compound  space group  system  method  remark  result  experiment
tetragonal Cu₈P(100) slab  I4/mmm  t_film = 15.1 Å  HSE06 hybrid DFT  doubtful: it includes the strain energy of another functional's geometry  γ_surf 1.34 J m⁻²  -
tetragonal Ga₉In₂Mg  P4/mmm  -  HSE06 hybrid DFT  -  density of states within about 0.4 eV of the Fermi energy 0.322 states/eV per atom  -
monoclinic Mo₂Ti₄Si₅  C2/c  point defect As_Si (next to 4 Mo, 2 Si and 4 Ti), 1/20 substitution  DFT (PBEsol)  -  density of states within about 0.4 eV of the Fermi energy 0.517 states/eV per atom  -
rhombohedral Ge₇Si₅C₂  R3m  point defect P_Ge (site 7 of 7), 4.76% P-doped  HSE06 hybrid DFT  -  density of states within about 0.4 eV of the Fermi energy 0.084 states/eV per atom  -
rhombohedral AlPd₆Ba₂Sb  R3̄m  -  DFT (PBEsol)  -  lowest ω_opt(Γ) (< 0 if imaginary) 12.76 1/cm  -
tetragonal MoWGe₂Si₂  P4/mmm  -  HSE06 hybrid DFT  -  density of states within about 0.2 eV of the Fermi energy 0.059 states/eV per atom  -
tetragonal FeCaPN(100) slab  P4/nmm  t_film = 3.6 Å  r2SCAN meta-GGA  doubtful  electron work function 3.49 eV  -
cubic potassium cesium antimonide(110) slab  -  t_film = 6.0 Å  HSE06 hybrid DFT  -  EA 1.61 eV  CsK2Sb (Fm-3m): electron affinity 1.1 eV